wurtzite indium phosphide [P63mc], (10-10) surface, 7.1 Å film by RPBE+D3 => EA 3.70 eV [measured: InP (F-43m): electron affinity 4.4 eV (300 K)]
LiNbO3-type lithium tantalate, (11-20) surface, 10.3 Å film by PBEsol => γ_surf 1.33 J/m2